Computed values

r2SCAN with spin–orbit coupling run on C₁₈H₁₄N₈ (P1̄, no. 2) finished: r²SCAN bandgap including SOC = 3.40 eV
r2SCAN with spin–orbit coupling run on SrPbGeO4 (P212121) finished: r²SCAN bandgap including SOC = 3.73 eV
r2SCAN with spin–orbit coupling run on C₆H₆N₂O₈U (Pc, no. 7) finished: r²SCAN bandgap including SOC = 2.14 eV
r2SCAN with spin–orbit coupling run on Sn₂Rh₂NbTa (Pm, no. 6) finished: r²SCAN bandgap including SOC = 1.05 eV
r2SCAN with spin–orbit coupling run on HfCu₂K₂Se₄ (C2/m, no. 12) finished: r²SCAN bandgap including SOC = 0.10 eV
r2SCAN with spin–orbit coupling run on Ba2(Se2O5)(SeO3) (P-1) finished: r²SCAN bandgap including SOC = 3.78 eV
r2SCAN with spin–orbit coupling run on TiHgRb₂S₄ (Fddd, no. 70) finished: r²SCAN bandgap including SOC = 2.30 eV
r2SCAN with spin–orbit coupling run on Ba₄GeSiS₈ (Pmc2₁, no. 26) finished: r²SCAN bandgap including SOC = 2.94 eV